Simulation summary

crystal	symmetry	case	functional	remark	result
hexagonal sodium phosphide	P6_3/mmc	(10-10) surface, 12.8-Å-thick slab	LDA	doubtful: it includes the strain energy of another functional's geometry	γ_surf 0.8 J/m^2
Pd2Te3	R-3m	(11-20) surface, 4.0-Å-thick slab	r²SCAN	-	⟨d_NN⟩ 2.594 angstrom; extent of the slab's atomic coordinates along the surface normal 3.502 angstrom; closest atom–atom distance 2.577 angstrom